1. zero-bias junction of FE Hf0.5Zr0.5O2(001) (Pca2_1) with Ti-terminated TiN(111) on both sides, 8 cation planes thick, ordered alloy, rock-salt TiN strained to fit the film, abrupt single-domain model, polarization counted from cubic fluorite, polarized from bottom to top, with one O vacancy in the outermost layer at the bottom interface, one per 79 Å², neutral cell, planes counted from the interface that the polarization points away from: r²SCAN+rVV10 (remark: not checked against measurements; the film became distorted at an interface) plane-resolved DOS at E = E_F in cation plane no. 2 0.017 per eV per cation, plane-resolved DOS at E = E_F in cation plane no. 3 0.0030 per eV per cation, plane-resolved DOS at E = E_F in cation plane no. 4 0.00047 per eV per cation